Computed values

We ran r²SCAN on orthorhombic Sr4Bi2PN in Amm2, #38 (remark: doubtful) and found that its density of states within about 0.2 eV of the Fermi energy is 0.278 states/eV per atom. We ran PET-OMat-S (machine-learned potential) on In2AlN3 in P-3m1 (at 8 GPa) and found that its volume per atom is 11 Å3/atom.